First-principles data

formula; functional; remark; Φ_Bn [eV]; Φ_Bp [eV]
4H-SiC(000-1)–IrSn2 interface; r2SCAN with HSE06 band edges; this method failed its lab check; 1.48; 1.66